First-principles data

According to transition-state theory on ωB97M-V//r2SCAN+rVV10, the reaction OH* + phenol → OPh* + H2O on amorphous SiO2 with 4.1 OH per nm² (1.45 nm² cell, gas at 10 Pa) (remark: r2SCAN+rVV10 missed its lab check on sticking probabilities; one patch of a glass that a learned potential made; the adsorbed and transition states count from slightly different forms of the surface; the slab has a lower form) has an Arrhenius activation energy of the reaction from the adsorbed state at 250 °C of 1.47 eV and a log10 of the forward rate constant from the adsorbed state (s⁻¹) at 250 °C of -0.9.